Calculated properties

Q: What does SevenNet-l3i5+D3(BJ) (machine-learned potential) give for half-Heusler TiIrAs (space group F4̄3m)?
A: The polycrystalline P-wave velocity is 4.583 km/s, the polycrystalline shear wave velocity is 1.848 km/s and the θD^el is 241.6 K.

Q: What does PET-OMAD-S (machine-learned potential) give for LaYRhCu (space group F4̄3m)?
A: The polycrystalline P-wave velocity is 3.740 km/s, the polycrystalline shear wave velocity is 1.587 km/s and the θD^el is 193.1 K.

Task: estimate the HSE result for ordered YNiAl₀.₅Ga₁.₅ (space group Cm).
Answer: polycrystalline P-wave velocity 5.223 km/s, polycrystalline shear wave velocity 2.993 km/s and θD^el 382.6 K

Q: What does GGA-PBEsol give for ordered InTa₀.₅Nb₀.₅O₄ (space group P2)?
A: The polycrystalline P-wave velocity is 6.099 km/s, the polycrystalline shear wave velocity is 3.073 km/s and the θD^el is 447.1 K.

Q: What does SevenNet-0 (machine-learned potential) give for ordered Ga₀.₅Al₀.₅Sb₀.₇₅P₀.₂₅ (space group Pm)?
A: The polycrystalline P-wave velocity is 4.087 km/s, the polycrystalline shear wave velocity is 2.045 km/s and the θD^el is 226.4 K.

Q: What does MACE-MPA-0 (machine-learned potential) give for ordered Ga₀.₄Al₀.₆P₀.₂Sb₀.₃As₀.₅ (space group C2)?
A: The polycrystalline P-wave velocity is 5.123 km/s, the polycrystalline shear wave velocity is 2.775 km/s and the θD^el is 317.1 K.

Q: What does GGA-PBEsol give for YLu₃Si₄ (space group Cm)?
A: The polycrystalline P-wave velocity is 5.091 km/s, the polycrystalline shear wave velocity is 3.075 km/s and the θD^el is 374.2 K.

Q: What does MACE-MPA-0 (machine-learned potential) give for BAl₄PSb₂As₂ (space group Pm)?
A: The polycrystalline P-wave velocity is 5.336 km/s, the polycrystalline shear wave velocity is 2.767 km/s and the θD^el is 324.0 K.

Q: What does GGA-PBEsol give for Fe₅Sn (space group C2/m)?
A: The polycrystalline P-wave velocity is 5.560 km/s, the polycrystalline shear wave velocity is 2.919 km/s and the θD^el is 419.5 K.

Q: What does SevenNet-l3i5 (machine-learned potential) give for LiPtSn (space group F4̄3m)?
A: The polycrystalline P-wave velocity is 3.388 km/s, the polycrystalline shear wave velocity is 1.275 km/s and the θD^el is 158.9 K.

Task: estimate the GGA-PBEsol result for Sr₄Mg₂Bi₃P (space group Cm).
Answer: polycrystalline P-wave velocity 3.353 km/s, polycrystalline shear wave velocity 1.894 km/s and θD^el 196.0 K

Task: estimate the GGA-PBEsol result for Sc₄Pb₃Ge₅ (space group Cm).
Answer: polycrystalline P-wave velocity 4.118 km/s, polycrystalline shear wave velocity 2.330 km/s and θD^el 281.4 K